Compound; Symmetry; Case; Functional; Surface energy [J/m2]
IrCoSi4(101) surface; P4/mmm, No. 123; d_slab = 12.8 Å; PET-OMat-S (machine-learned potential); 1.04
Ca3H2I4(100) surface; I4/mmm, No. 139; d_slab = 17.9 Å; PBEsol; 0.14